Calculations on CsAgOsO4 [I-4, no. 82] (on the lattice of CsNaOsO4) with PBEsol yield a softest optical mode frequency at q = 0 (negative if unstable) of 46.08 cm^-1.
Calculations on Na2LiZr3Rh3Sn3 [Imm2, no. 44] with HISS yield an atomic volume of 17.3 Å^3/atom.
Calculations on TaRhPtCu [F-43m, no. 216] with OFR2 yield a formation energy per atom of -0.41 eV/atom.
Calculations on Y3Bi5O4 [C2] with r2SCAN+D3(BJ)-ATM yield a formation energy per atom of -1.63 eV/atom.
With SCAN, we obtain for ordered Ba0.5Sr0.5Au2 [P6/mmm, no. 191] a density of electronic states g(E) within roughly 0.2 eV on either side of the Fermi level of 0.307 states/eV per atom.
Calculations on ordered Cd0.25Zn0.5Hg0.25Se0.25Te0.75 [Cm, no. 8] (-1% biaxial strain in the (001) plane) with r2SCAN+D3(BJ) yield a theoretical bandgap of 0.77 eV.
Calculations on Sc3AlO [P6_3/mmc, no. 194] with MACE-MPA-0 (machine-learned potential) yield a compression modulus of 85 GPa.
Calculations on B3AlAsSb3 [R3m, no. 160] with r2SCAN (remark: without LO-TO splitting) yield a maximum zone-center phonon frequency (no LO-TO splitting) of 594 cm^-1.
With PBEsol, we obtain for BaSr3SbBr5 [Imm2, no. 44] (-2.4% biaxial strain in the (010) plane, other dimensions held) (remark: doubtful) a mean clamped-ion dielectric constant of 4.606 and a mean long-wavelength refractive index of 2.146.
With PET-OMat-S (machine-learned potential), we obtain for V4Cr [I4/m, no. 87] a Voigt–Reuss–Hill shear modulus of 23.33 GPa, an E_Hill of 67.12 GPa, an elastic tensor component C11 of 232.7 GPa, an elastic tensor component C12 of 175.2 GPa, an elastic tensor component C13 of 135.4 GPa and an elastic tensor component C33 of 281.7 GPa.
Calculations on ordered In0.4Al0.2Ga0.4P0.8As0.2 [Cm, no. 8] with PET-OMat-S+D3(BJ) (machine-learned potential) yield a Voigt–Reuss–Hill shear modulus of 38.40 GPa, an E_Hill of 97.75 GPa, a frequency of the highest optical mode at Γ in the computed cell of 430.0 cm^-1, an excess enthalpy over a mechanical mixture of Imm2 In2Al3P4As and Imm2 In2Ga3P4As of -1.682 meV/atom, a Poisson's ratio (Voigt–Reuss–Hill average) of 0.273 and a Vickers hardness predicted by an empirical model of 5.799 GPa.
Calculations on ordered InSbTe0.5S1.5Se [Pm, no. 6] with PET-OMat-S+D3(BJ) (machine-learned potential) yield an atomic volume of 26.9 Å^3/atom.